DFT results

BaAgO2Cl (Cmcm) / r²SCAN+rVV10 / net magnetization: 0.0 Bohr magnetons per atom
Mn-Ru compound MnRu (Pm-3m) / DFT (r2SCAN) / ρ: 9.66 g/cm³ / decomposition energy ΔEd (compound minus competing phases): -21 meV atom⁻¹ / E_coh per atom: 4.88 eV per atom / D(EF): 0.48 per eV per atom
SiH2Br2 (Fdd2) / r²SCAN+rVV10 / heat of formation: -0.5 eV per atom
Th-Fe-Co compound Th2Fe2Co15 (R-3m) / DFT (r2SCAN) / ρ: 9.81 g/cm³ / decomposition energy ΔEd (compound minus competing phases): 24 meV atom⁻¹ / E_coh per atom: 4.92 eV per atom / D(EF): 0.81 per eV per atom